DFT results

[PBE0-D3(BJ)] gas-phase reaction AlH2(CF3) → AlH2 + CF3 (remark: not checked against measurements): bond dissociation energy at 298 K (as an enthalpy) = 307.9 kJ mol⁻¹, molar reaction entropy Δ_rS_m at 298 K and 1 bar = 142 J/(mol K)
[rev-vdW-DF2] adsorbed NH on the Al/Rh-terminated (110) surface of RhAl, 1.01 nm² cell (remark: not checked against measurements; the surface itself rearranges): adsorbate formation energy averaged over the layer, 8.9 nm⁻², with chemical potentials set by NH3(g) and H2(g) = -0.04 eV, adsorbate formation energy averaged over the layer, 9.9 nm⁻², with chemical potentials set by NH3(g) and H2(g) = 0.01 eV, adsorbate formation energy averaged over the layer, 11.9 nm⁻², with chemical potentials set by NH3(g) and H2(g) = 0.20 eV, adsorbate formation energy averaged over the layer, 12.9 nm⁻², with chemical potentials set by NH3(g) and H2(g) = 0.33 eV
[B2GP-PLYP-D3(BJ)//ωB97X-D3(BJ)] ion-pair process e⁻ + SnCl3(NC4H8)(g) → SnCl3⁻(g) + NC4H8⁺(g, rearranged) + e⁻, ligand: pyrrolidino (remark: not checked against measurements): reaction threshold energy from thermochemistry at 0 K = 3.60 eV
[transition-state theory on optB88-vdW//r2SCAN+rVV10 (no better than guessing on published processes)] disordered RuO2 layer on Ru(0001), with 3.8 OH per nm² (a model of ruthenium's native oxide) versus amorphous SiO2 with 4.1 OH per nm², initial uptake of tricarbonyl(trimethylenemethane)ruthenium after the inhibitor (dimethylamino)trimethylsilane (100 Pa; a full layer wherever it stays), precursor at 10 Pa (remark: r2SCAN+rVV10 missed its lab check on sticking probabilities; first steps on ideal surfaces, not a film's selectivity; one patch of a glass that a learned potential made; the limits are for a further step that takes 1 s or no time; the reference surface relaxed to a lower form; the slab has a lower form; this approach missed its lab check on selectivity; uptake on SiO2 is rough; uptake on oxidised Ru is rough): lower bound on log₁₀(r_Ru,ox/r_SiO2) for oxidized Ru at 150 °C = 9.0, lower bound on log₁₀(r_Ru,ox/r_SiO2) for oxidized Ru at 250 °C = 7.4, upper limit of lg(R_Ru,ox/R_SiO2) at T = 150 °C = 13.5, upper limit of lg(R_Ru,ox/R_SiO2) at T = 250 °C = 12.0
[PBE0-D3(BJ)] the gas-phase reaction RuI3 + SiH4 → RuHI2 + SiH3I (remark: not checked against measurements): ΔH_298K for the reaction = -1.7 kJ mol⁻¹, molar reaction entropy Δ_rS_m at 298 K and 1 bar = 18 J/(mol K)
[ωB97X-D3(BJ)] product complex of the gas-phase ligand exchange MoOF4 + SiH3N(CH3)2 → MoO(N(CH3)2)F3 + SiH3F, singlet: relative entropy at 298 K and 1 bar (vs. separated reactants) = -153.9 J/(mol K), q_Hirshfeld (first reactant fragment) = -0.27 e
[transition-state theory on rev-vdW-DF2//r2SCAN+rVV10] clean Ru(0001) surface, reaction HfCp(OMe)3 → Hf(C5H5)(OMe)2* + OMe* (HfCp(OMe)3 = (cyclopentadienyl)trimethoxohafnium) at a full inhibitor layer of bis(dimethylamino)dimethylsilane (bound by SiMe2(NMe2)2 → SiC6H17N2* + ½ H2; 1.9 per nm²), 1.57 nm² cell, gas at 10 Pa (remark: not checked against measurements; the inhibitors move aside, over an unknown barrier; the product can fall back, so it assumes a further step that takes 1 s; with estimated vibrations): log₁₀ of the net reaction rate per surface site (s⁻¹) at 150 °C, side reactions ignored = -33.0, log₁₀ of the net reaction rate per surface site (s⁻¹) at 250 °C, side reactions ignored = -30.4, log₁₀ of the net reaction rate per surface site (s⁻¹) at 350 °C, side reactions ignored = -28.7
[r2SCAN] amorphous In-Ga-Zn-O (In:Ga:Zn = 5:1:6), O atom (bonded to 2 In and 2 Zn; 3.08 Å from the defect) at interstitial H (charge -1; as H on metal; nearest metals In at 1.9 Å, Zn at 1.9 Å, Zn at 3.0 Å, In at 3.1 Å and In at 3.3 Å) (remark: not checked against measurements; a learned potential made the glass; usually not the lowest form at this charge; without the cell's charged background, about 0.2 eV higher per unit of positive charge; with the core hole its sign may differ): O 1s binding energy shift in the initial-state approximation, relative to the O mean in the pristine film = 0.05 eV, ΔEB(O 1s, initial state) with respect to the same site in the defect-free cell = 0.02 eV
[rev-vdW-DF2] OH-covered monoclinic HfO2(-111) (2.3 terminal OH nm⁻², 2.3 bridging OH nm⁻²), band of the antisymmetric deformation of CH3 bonded to C (2 modes per cell) at the reacting site after the step OH* + EtSH → SEt* + H2O, 1.3 nm² cell (remark: such values missed their lab check in r2SCAN+rVV10; the product may have lower forms): mean harmonic wavenumber weighted by IR intensity = 1427 cm⁻¹
[r2SCAN+rVV10//rev-vdW-DF2] SiIN(C(CH3)(NCH3))(CH3) adsorbed on Si-terminated IrSi(011) (axes b < a < c) (remark: the same calculation in rev-vdW-DF2 missed its lab check): formation energy w.r.t. CH4(g), NH3(g), SiH4(g), HI(g) and H2(g) = 0.20 eV
[rev-vdW-DF2] overlayer of SiH3 on Si-terminated CoSi2(111), 1.12 nm² cell (remark: not checked against measurements): adsorbate formation energy averaged over the layer, 0.9 nm⁻², with chemical potentials set by SiH4(g) and H2(g) = -0.88 eV, adsorbate formation energy averaged over the layer, 1.8 nm⁻², with chemical potentials set by SiH4(g) and H2(g) = -0.89 eV, adsorbate formation energy averaged over the layer, 2.7 nm⁻², with chemical potentials set by SiH4(g) and H2(g) = -0.85 eV, adsorbate formation energy averaged over the layer, 3.6 nm⁻², with chemical potentials set by SiH4(g) and H2(g) = -0.81 eV, adsorbate formation energy averaged over the layer, 4.5 nm⁻², with chemical potentials set by SiH4(g) and H2(g) = -0.78 eV, adsorbate formation energy averaged over the layer, 5.4 nm⁻², with chemical potentials set by SiH4(g) and H2(g) = -0.72 eV
[RPBE//r2SCAN+rVV10] TiN(111) with a full monolayer of O at the next-layer N lattice sites and 1/3 ML H bonded to O, reaction O-H* + Mo(NMe2)4 → O-Mo(NMe2)3* + HNMe2 (Mo(NMe2)4 = tetrakis(dimethylamido)molybdenum), 0.93 nm² cell (remark: r2SCAN+rVV10 missed its lab check on barriers; from a constrained structure, not a true saddle): apparent activation energy relative to the separated reactants = 1.16 eV